Computed values

Sr₃PbO₄ (space group I4mm, #107); DFT-HSE06 (remark: doubtful: it includes the strain energy of another functional's geometry); mixing enthalpy with respect to P4/nmm PbO and P4/nmm SrO: -7.581 meV per atom